Calculated properties

At the SevenNet-0 (machine-learned potential) level, a neutral vacant iron site in FePtNi6 (P4/mmm) (32-atom cell, from the pure elements) shows a ΔEf of 1.29 eV.